Calculated properties

Formula & System & Theory & Remark & Result \\
\hline
amorphous Al2O3 on amorphous InGaZn4O7 & Zn atom (bonded to 3 O at 1.97 to 2.16 Å and 1 Zn at 2.81 Å; 1.8 Å from the defect's centre; 2.9 Å into the amorphous InGaZn4O7 from the interface) at an O vacancy (charge 0; 2.2 Å into the amorphous InGaZn4O7 from the interface) in a stack & HSE06 ΔSCF & atoms' shifts narrowly missed their lab check; one small model of the interface & ΔEB(Zn 2p) relative to the same atom in the defect-free system 0.14 eV \\
amorphous indium-zinc oxide (1:1 In:Zn) & Zn atom (neighbours O at 1.95, 1.96, 1.97 and 2.05 Å; nearest metal Zn at 3.03 Å), quenched, defect-free, sample ID 7 & r2SCAN ΔSCF & not checked against measurements; a learned potential made the glass & zinc 2p core-level binding energy minus its mean value in the film without defects -0.02 eV \\